Computed values

Compound; Symmetry; System; Theory; Remark; Result
TiSn3S4Te4; C2/m; neutral Te vacancy (next to 2 Sn, 1 Te and 1 Ti), 36-atom cell, from the pure elements; DFT-HSE06; doubtful: it includes the strain energy of another functional's geometry; E_form 0.25 eV
Zr4N5; -; (100) thin film, about 11 Å thick, with C for the outermost N; DFT-r2SCAN; -; DOS near EF (about ±0.2 eV) 0.142 states/eV per atom
cubic V2CrMn; Fm-3m; (110) surface plane, 6.1 Å film; DFT-HSE06; -; electron work function 4.93 eV
monoclinic Mg2Cd3STe4; Cm; -; PET-OMAD-S (machine-learned potential); -; "arithmetic mean of the Voigt and Reuss shear moduli 13.37 GPa; E_VRH 36.12 GPa; ν_VRH 0.350; longitudinal sound velocity vl (polycrystalline) 3.444 km s⁻¹; S-wave velocity of the polycrystalline material 1.653 km s⁻¹; Debye temperature from elastic constants 175.2 K"
tetragonal ZrPtIn5; P4/mmm; Pb_In (11-fold site), 1 in 20; r²SCAN+SOC; -; substitutional energy 0.96 eV
ε-W2C; -; -; DFT-HSE06; -; DOS near EF (about ±0.4 eV) 0.445 states/eV per atom
tetragonal Cd4SSeTe2; P-4m2; neutral Te_Se, 32-atom cell, from the pure elements; DFT-PBEsol; -; E_form 0.38 eV
tetragonal BaCaIr2N2; P-4m2; neutral Ca_Ir, 24-atom cell, from the pure elements; MACE-MPA-0 (machine-learned potential); -; E_form 0.26 eV
rock salt ScS; -; In_Sc, 1 in 27; DFT-HSE06; -; DOS near EF (about ±0.4 eV) 0.358 states/eV per atom
rhombohedral CaPd4In2Sn; R-3m; -; DFT-PBEsol; -; DOS near EF (about ±0.4 eV) 0.352 states/eV per atom
BaZnIn6; P4/mmm; neutral In vacancy (next to 5 In), 32-atom cell, from the pure elements; DFT (LDA); doubtful: it includes the strain energy of another functional's geometry; E_form 0.63 eV
orthorhombic Cs2LiSb; Cmcm; (010) surface plane, 21.8 Å film; rev-vdW-DF2; -; conduction band minimum below the vacuum level 2.50 eV
tetragonal TaRuAu; I4mm; (110) surface plane, 11.7 Å film; DFT-r2SCAN; -; electron work function 4.79 eV
tetragonal Sc4ZrTaCo6; I4/mmm; -; optPBE-vdW; -; "DOS near EF (about ±0.4 eV) 0.726 states/eV per atom; degree of spin polarisation around EF 13.24 %; largest local spin magnetic moment μ_spin 0.700 μB; formation energy referenced to the P4/mmm phases of Sc2ZrCo3 and Sc2TaCo3 3.835 meV/atom"
monoclinic Cu4Sb4SeS3Te4; Pm; -; r²SCAN+D3(BJ); doubtful; directional harmonic mean hole mass ⟨1/mh*⟩⁻¹ 0.549 m_e
tetragonal Rb2PdF5; P4/mmm; -; DFT-r2SCAN; -; "cell parameter a 6.030 angstrom; length of lattice vector c 4.221 angstrom"